Computed values

At the r2SCAN level, Sn3Ga2Sr (C2/m, monoclinic) shows a net spin moment of 0.00 μ_B/atom.

According to r2SCAN, Al2Cu2O5 (P2/c, monoclinic) has a ρ of 5.09 g/cm³, a formation energy with respect to competing phases of 46 meV per atom and a cohesive energy per atom of 5.38 eV per atom.

At the r2SCAN level, Hf4Mn5NiSi2 (Amm2) shows a G of 109 GPa and a modulus of elasticity of 253 GPa.

According to HSE06, BiCaNaO4 (Pnma, orthorhombic) has an E_f of -1.71 eV per atom.